First-principles data

With HSE06 on r²SCAN geometries, we obtain for W-doped InGaZnO4 (R3m, 25% of In sites substituted, 3.1×10²¹ cm⁻³) (crystal with separate Ga and Zn layers, neutral dopants in a periodic supercell, undoped r2SCAN lattice parameters, without SOC) (remark: not checked against measurements; dopant states pin the Fermi level, so the carrier count is an estimate) a theoretical mean energy of the majority-spin W d level in the gap (above the valence band edge) of 3.16 eV, a theoretical bottom of the majority-spin W d level in the gap (above the valence band edge) of 2.70 eV, a theoretical top of the majority-spin W d level in the gap (above the valence band edge) of 3.35 eV, a filling of the majority-spin W d level in the gap of 98 % and a share on W of the majority-spin W d level in the gap of 78 %.
Calculations on SnO2 (P42/mnm) with W on 4.17% of the Sn sites (1.1×10²¹ cm⁻³) (periodic array of neutral dopants, at the undoped r2SCAN lattice, no spin-orbit coupling) with DFT (r2SCAN) (remark: not checked against measurements; dopant states pin the Fermi level, so the carrier count is an estimate) yield a theoretical mean energy of the majority-spin W d level in the gap (above the valence band edge) of 1.69 eV, a theoretical bottom of the majority-spin W d level in the gap (above the valence band edge) of 1.68 eV, a theoretical top of the majority-spin W d level in the gap (above the valence band edge) of 1.70 eV, a filling of the majority-spin W d level in the gap of 100 % and a share on W of the majority-spin W d level in the gap of 71 %.